First-principles data

crystal & space group & case & method & remark & result \\
\hline
Ta2AlC & P63/mmc & F migration by the interstitial mechanism, at the highest saddle for diffusion in three dimensions, F next to 3 Ta and 3 C, host C displaced off the lattice sites & r2SCAN meta-GGA & rough, from a coarse k-mesh & Ω$_{rel}$ 12.9 Å³ \\
homogeneous gas reaction in which SiHCl(CH$_{3}$)$_{2}$ and Al(CH$_{3}$)$_{3}$ swap ligands to yield SiH(CH$_{3}$)$_{3}$ and Al(CH$_{3}$)$_{2}$Cl & - & - & transition-state theory with Eckart tunneling on CCSD(T)//ωB97X-D3(BJ) & not checked against measurements & log₁₀ of the rate coefficient in cm³ molecule⁻¹ s⁻¹ at 100 °C in the high-pressure limit -27.9; log₁₀ of the rate coefficient in cm³ molecule⁻¹ s⁻¹ at 200 °C in the high-pressure limit -25.2; log₁₀ of the rate coefficient in cm³ molecule⁻¹ s⁻¹ at 300 °C in the high-pressure limit -23.4; log₁₀ of the rate coefficient in cm³ molecule⁻¹ s⁻¹ at 400 °C in the high-pressure limit -22.1 \\
amorphous In-Ga-Zn-O (In:Ga:Zn = 10:1:1) & - & O atom (of a hydroxyl; neighbours In at 2.25 Å (which has 6 O), In at 2.27 Å (6 O), In at 2.28 Å (6 O); H at 0.983 Å; 0.98 Å from the defect) at interstitial H (charge +1; as a hydroxyl; nearest metals In at 2.8 Å, In at 2.9 Å, In at 2.9 Å, In at 3.0 Å and In at 3.0 Å) & LAK with a full core hole on r2SCAN geometries & such values missed their lab check; a learned potential made the glass; includes a lasting rearrangement of the glass & defect-induced shift of the same atom's O K-edge onset 1.75 eV; change in oxygen K-edge X-ray absorption centroid energy from that of the same atom without the defect 1.18 eV \\
amorphous Ga-Zn oxide (Ga:Zn = 1:1) & - & Zn atom (bonded to 4 O at 1.89 to 2.00 Å), defect-free, quenched sample 8 & LAK on r2SCAN geometries & such values missed their lab check; a learned potential made the glass & ⁶⁷Zn C_Q -17.9 MHz \\
amorphous In-Ga-Zn-O (In:Ga:Zn = 3:1:1) & - & O atom (bonded to 2 In and 1 Ga at 1.81 to 2.10 Å), quenched structure 8, no defects & r2SCAN with semicore states & such values missed their lab check; a learned potential made the glass & oxygen-17 quadrupolar coupling C_Q 6.14 MHz \\
bare Si$_{0.75}$Ge$_{0.25}$(001)-2×1 & - & band of the Si-P stretch of PH2 bonded to Si (mixed with the motion of the slab's own bonds; one mode per cell) at the reacting site after the step PH3(g) → PH2* + H* (at the two atoms of one dimer (bare Si and bare Si)), simulation cell of 2.4 nm² & rev-vdW-DF2 & the product may have lower forms & average interatomic distance in the bonds that stretch 2.285 Å \\
4H-SiC(0001), with one OH on each top Si atom & - & Ti atom (in C6H18N3Ti; bonded to 3 N, and to O of the surface) of the adsorbed product of the step O-H* + Ti(NMe2)4 → O-Ti(NMe2)3* + HNMe2, coverage 1.02 per nm² & HSE06 ΔSCF on r2SCAN+rVV10 geometries & not checked against measurements; an idealized termination; the product may have lower forms; less sure for a transition metal in a compound & core-level Ti 2p3/2 binding-energy shift (relative to Ti bonded to 4 N in gaseous Ti(NMe2)4) 0.74 eV \\
surface reaction COH_ads → CO_ads + H_ads on single-crystal Rh(100) & - & - & harmonic transition-state theory on RPBE//rev-vdW-DF2 & - & log10(k$_{f}$/s⁻¹) at 200 °C 3.2; log10(k$_{f}$/s⁻¹) at 300 °C 4.8; log10(k$_{f}$/s⁻¹) at 400 °C 6.0; 300 °C reverse rate constant per site at unit coverages, log10(k/s⁻¹) -2.5 \\
monoclinic zirconia & - & N on the O site next to N on the O site, charge +1, spin 1/2, on the O site with 3 Zr at a mean 2.09 Å and the O site with 3 Zr at a mean 2.09 Å, about C1 symmetry, nucleus: Zr with 6 O at 2.09 to 2.27 Å and 1 N at 2.22 Å, 3.03 Å from the atom with the most spin & DD-PBE0 on HSE06 geometries & the isotropic part is numerically unsure by about 3 MHz; the isotropic part lacks core polarization & ⁹¹Zr isotropic hyperfine coupling constant -59.6 MHz \\
Ga$_{2}$O$_{3}$ in the amorphous phase & - & O atom (bonded to 3 Ga at 1.88 to 1.94 Å) (the higher in coupling of 2 such), quenched structure 7, no defects & r2SCAN with semicore states & such values missed their lab check; a learned potential made the glass & oxygen-17 quadrupolar coupling C_Q 6.84 MHz \\
crystalline GaP (F-43m) containing 6.25 C_P impurities per hundred P sites (1.5×10²¹ cm⁻³) & - & non-SOC calculation, ordered array of neutral impurities, host at its undoped r2SCAN lattice constants & HSE06 on r2SCAN geometries & not checked against measurements & free holes per dopant 1; calculated host bandgap before doping 2.263 eV \\
C & Fd-3m & O on C's site next to a vacancy of C, net spin 0 μB at charge +2 and 1 μB at charge +1 & HISS & may be a broken-symmetry spin state; such values missed their lab check & vertical emission energy for radiative capture of an electron by the defect in charge state +2 5.72 eV; vertical defect-to-conduction-band transition energy, initial charge +1 5.99 eV; E$_{abs}$ for hole photoemission to the valence band from q = +2 (vertical) 0.30 eV \\
amorphous In-Zn-O with In:Zn = 1:5 & - & Zn atom (bonded to 4 O; 3.77 Å from the defect) at interstitial H (charge -1; as H on metal; nearest metals Zn at 1.6 Å, Zn at 1.9 Å, Zn at 2.1 Å, Zn at 3.0 Å and Zn at 3.1 Å) & r2SCAN meta-GGA & not checked against measurements; a learned potential made the glass; usually not the lowest form at this charge; without the cell's charged background, about 0.2 eV higher per unit of positive charge; with the core hole its sign may differ & Zn 1s XPS binding energy shift (initial-state approximation) referenced to the mean of all Zn sites in the defect-free film 0.00 eV; Zn 1s binding energy shift in the initial-state approximation, relative to the same atom without the defect 0.10 eV \\
formation of MoP* and PF$_{3}$* from MoP(PF$_{3}$)* on the Mo/N-terminated (001) facet of β-phase Mo$_{2}$N & - & - & optB88-vdW//rev-vdW-DF2 & this method puts whole depositions too far uphill & reaction energy relative to isolated adsorbed species, without coadsorbate interactions 0.38 eV \\
cubic cobalt & Fm-3m & aluminum as a solute on the (111) face, hcp-site aluminum adatoms on the 11.3 Å wide terraces of non-reconstructed vicinal (332), spaced 7.3 Å apart parallel to the close-packed B step with triangular microfacets & DFT (PBEsol) & - & Δz above the unrelaxed top layer of the terrace 1.81 Å; minimum Al-Co distance 2.36 Å \\
corundum (alumina) & - & Mg on the Al site, total magnetic moment 2 μB for q = +1 and 1 μB for q = 0 & DD-r2SCAN & - & charge-state transition level (+/0) referenced to the VBM 1.30 eV; charge-state transition level (+/0) under the CBM 8.85 eV \\